Calculations on ZrPtAg2 (#63) (keeping the ZrPtPd2 lattice) with DFT (PBEsol) yield a DOS within ~0.2 eV of E_F of 0.802 states/eV per atom.

Calculations on Hf2S (#194) (biaxially strained by -0.75% in the (0001) plane) with rSCAN (remark: doubtful) yield a DOS within ~0.2 eV of E_F of 0.449 states/eV per atom.